Simulation summary

thermal atomic layer deposition of tungsten on tungsten (110) by alternating exposures to first W((CH3)3CN)2(N(CH3)2)2 and then CH3CH(CH3)OH, doses: 10 Pa for 2 s then 100 Pa for 10 s, with 5 s purges by a mean-field microkinetic model on rev-vdW-DF2 (worse than guessing on published processes) (remark: this model missed its lab check; the model has no sink for the precursor's carbon, so any that stays limits growth; no growth of W, with solid WC favoured; that may be false, as this functional puts deposition too far uphill) → net growth per cycle (GPC) of W at 300 °C 0.00 atoms/nm², net growth per cycle (GPC) of W at 400 °C 0.00 atoms/nm²